DFT results

- GaMoSi [P3$_{2}$12]: GGA-PBE density of electronic states g(E) within roughly 0.2 eV on either side of the Fermi level 0.514 states/eV per atom, Voigt–Reuss–Hill shear modulus 122.2 GPa, isotropic Young's modulus in the Voigt–Reuss–Hill (VRH) scheme 297.9 GPa, stiffness matrix element C11 335.3 GPa, stiffness matrix element C12 78.84 GPa, stiffness matrix element C13 89.06 GPa
- Ru$_{2}$TaV [P4/mmm], (110)-oriented surface, 4.1 Å thin film: LDA density of electronic states g(E) within roughly 0.2 eV on either side of the Fermi level 1.292 states/eV per atom
- CoGeNiSi [P2$_{1}$], (100)-oriented surface, 4.6 Å thin film: r²SCAN+rVV10 density of electronic states g(E) within roughly 0.2 eV on either side of the Fermi level 0.643 states/eV per atom
- CNNb$_{2}$ [Imm2], (100)-oriented surface, 6.0 Å thin film: GGA-PBE density of electronic states g(E) within roughly 0.2 eV on either side of the Fermi level 0.645 states/eV per atom
- Cu$_{5}$Zn$_{2}$ [C2/m], (001)-oriented surface, 11.6 Å thin film: GGA-PBEsol density of electronic states g(E) within roughly 0.2 eV on either side of the Fermi level 0.337 states/eV per atom
- NbCrGe [P-62m], (10-10) surface, 17.4 Å film: revPBE (remark: doubtful) density of electronic states g(E) within roughly 0.2 eV on either side of the Fermi level 0.714 states/eV per atom
- CoNiSi$_{4}$ [R-3m]: r²SCAN density of electronic states g(E) within roughly 0.2 eV on either side of the Fermi level 0.166 states/eV per atom
- InN$_{3}$Ti$_{2}$ [P-3m1]: GGA-PBE density of electronic states g(E) within roughly 0.2 eV on either side of the Fermi level 0.302 states/eV per atom
- Mo$_{3}$TaTi$_{2}$ [Cmmm]: WC density of electronic states g(E) within roughly 0.2 eV on either side of the Fermi level 1.079 states/eV per atom
- N$_{2}$TaW [P3m1], (11-20)-oriented surface, 4.5 Å thin film: GGA-PBEsol density of electronic states g(E) within roughly 0.2 eV on either side of the Fermi level 0.364 states/eV per atom
- AgCu$_{2}$Ni [I-4m2], (100)-oriented surface, 7.4 Å thin film: r²SCAN density of electronic states g(E) within roughly 0.2 eV on either side of the Fermi level 0.551 states/eV per atom
- IrPd2NiSi2 [P3m1]: GGA-PBEsol density of electronic states g(E) within roughly 0.2 eV on either side of the Fermi level 0.387 states/eV per atom